First-principles data

Formula & Space group & System & Method & Result \\
\hline
orthorhombic LiGaH₄ & Cmcm & - & DFT-PBEsol & pressure coefficient of the mean refractive index 92.34 10⁻³ per GPa; largest stress-optical coefficient 33.03 per TPa; largest Brillouin scattering figure of merit n⁷p²/ρv 1617.1 10⁻⁹ m² s/kg \\
Mo2ReTc & P42/mmc & - & PBEsol with the coupling to phonons & electronic heat capacity coefficient γel 22.45 mJ/(mol K²) \\
Zn5TeSe4 & I-4m2 & temperature: 300, bands: hse06, carriers: holes, doping: 19 & perturbation theory (r2SCAN) & ε∞ used in AMSET 6.8 \\
trigonal Zn₂P₂Se₆ & P3̄1c & - & a calculation of effective masses (r2SCAN on HSE06+D3's structure, without spin-orbit coupling) & minimum eigenvalue of the hole effective-mass tensor 0.47 m₀; largest principal effective mass of holes 43.04 m₀; splitting between the top two valence bands at the VBM 0.00 eV; closest approach in energy of the next band to the lowest conduction band in the vicinity of the CBM 0.36 eV; smallest separation ΔE_min to the next band for near-edge hole states 0.00 eV; energy separation between the CBM and the opposite-spin conduction band edge 0.00 eV \\